DFT results

r2SCAN+rVV10 on r2SCAN geometries run on m-HfO2(001), bare and reconstructed, then with O replaced by 2 Cl at 2.8 per nm², recoil ejection of HfCl from the surface, Hf at z_top − 3.39 Å (z_top = highest atom), HfCl kicked as one unit along the outward normal with its shared ligands, bonded to the surface via 4 Hf-O, 1 Hf-Cl and 1 Cl-Hf, A = 1.06 nm², T = 0 K (remark: not checked against measurements) finished: frozen-atom removal energy (to take neutral HfCl far away with every atom frozen) = 21.45 eV